When the LaxY1−xGaO3 (x = 0.5)/LaAlO3 interface, pseudomorphic on LaAlO3(001) is calculated with a dielectric-dependent hybrid + spin-orbit coupling (remark: this method failed a lab check: barrier for electrons), the electron barrier from the first layer into the second is -0.494 eV. We ran HSE06 + spin-orbit coupling on the GaP/AlAs1−xPx (x = 0.6875) interface, pseudomorphic on GaAs0.25P0.75(001) and found that its electron barrier from the first layer into the second is -0.443 eV, its hole barrier from the first layer into the second is 0.403 eV, its calculated first layer's gap is 2.075 eV and its calculated second layer's gap is 2.035 eV. We ran HSE06 + spin-orbit coupling on the CdxMg1−xS (x = 0.25)/Hg0.1875Zn0.1875Mg0.625S interface, pseudomorphic on GaAs(001) and found that its electron barrier from the first layer into the second is -0.364 eV, its hole barrier from the first layer into the second is -0.276 eV, its calculated first layer's gap is 3.705 eV and its calculated second layer's gap is 3.065 eV. We ran HSE06 + spin-orbit coupling on CdSe/AlSb on GaSb(110) (remark: this method failed a lab check: barrier for electrons) and found that its electron barrier from the first layer into the second is 1.281 eV. When the ZnS1−xSex (x = 0.75)/MgS1−xSex (x = 0.1875) interface, pseudomorphic on GaAs(001) is calculated with HSE06 + spin-orbit coupling, the electron barrier from the first layer into the second is 0.451 eV, the hole barrier from the first layer into the second is 1.232 eV, the calculated first layer's gap is 2.423 eV and the calculated second layer's gap is 4.106 eV. We ran a dielectric-dependent hybrid + spin-orbit coupling on the PbHfO3/Sr0.5Ca0.5Zr0.5Ti0.5O3 interface, pseudomorphic on SrZr0.75Ti0.25O3(001) (remark: this method failed a lab check: barrier for electrons) and found that its electron barrier from the first layer into the second is 0.050 eV. We ran a dielectric-dependent hybrid + spin-orbit coupling on the LaxY1−xScO3 (x = 0.5)/LaGaO3 interface, pseudomorphic on LaGaO3(001) (remark: this method failed a lab check: barrier for electrons) and found that its electron barrier from the first layer into the second is -0.664 eV. We ran HSE06 + spin-orbit coupling on the MgS1−xTex (x = 0.375)/HgxCd1−xS (x = 0.1875) interface, pseudomorphic on InP(001) and found that its electron barrier from the first layer into the second is -1.624 eV, its hole barrier from the first layer into the second is 0.619 eV, its calculated first layer's gap is 2.732 eV and its calculated second layer's gap is 1.727 eV. When the PbTiO3/Sr0.5Pb0.5Hf0.25Ti0.75O3 interface, pseudomorphic on SrTiO3(001) is calculated with a dielectric-dependent hybrid + spin-orbit coupling (remark: this method failed a lab check: barrier for electrons), the electron barrier from the first layer into the second is 0.094 eV. When the BiLuO3/LaScO3 interface, pseudomorphic on BiLuO3(001) is calculated with a dielectric-dependent hybrid + spin-orbit coupling (remark: this method failed a lab check: barrier for electrons), the electron barrier from the first layer into the second is 1.551 eV. We ran a dielectric-dependent hybrid + spin-orbit coupling on PbZr0.25Ti0.75O3/Na0.5Ag0.5TaO3 on PbZr0.25Ti0.75O3(001) (remark: this method failed a lab check: barrier for electrons) and found that its electron barrier from the first layer into the second is 0.423 eV. We ran a dielectric-dependent hybrid + spin-orbit coupling on the Ba0.5Pb0.5Zr0.5Sn0.5O3/LaLuO3 interface, pseudomorphic on Ba0.5Pb0.5Zr0.5Sn0.5O3(001) (remark: this method failed a lab check: barrier for electrons) and found that its electron barrier from the first layer into the second is 2.284 eV. When the GaSb/GaAs1−xSbx (x = 0.75) interface, pseudomorphic on GaSb(001) is calculated with HSE06 + spin-orbit coupling, the electron barrier from the first layer into the second is -0.292 eV, the hole barrier from the first layer into the second is 0.028 eV, the calculated first layer's gap is 0.589 eV and the calculated second layer's gap is 0.325 eV. When the β-Al1.25In0.25Ga0.5O3/β-(AlxGa1−x)2O3 (x = 0.375) interface, pseudomorphic on β-Ga2O3(010) is calculated with a dielectric-dependent hybrid + spin-orbit coupling, the electron barrier from the first layer into the second is 0.011 eV, the calculated first layer's gap is 5.919 eV and the calculated second layer's gap is 5.781 eV. We ran a dielectric-dependent hybrid + spin-orbit coupling on the KxAg1−xTaO3 (x = 0.5)/SrSnO3 interface, pseudomorphic on AgTaO3(001) (remark: this method failed a lab check: barrier for electrons) and found that its electron barrier from the first layer into the second is 0.230 eV. We ran HSE06 + spin-orbit coupling on the AlxGa1−xSb (x = 0.875)/AlxGa1−xSb (x = 0.25) interface, pseudomorphic on GaSb(001) and found that its electron barrier from the first layer into the second is -0.237 eV, its hole barrier from the first layer into the second is -0.277 eV, its calculated first layer's gap is 1.394 eV and its calculated second layer's gap is 0.880 eV.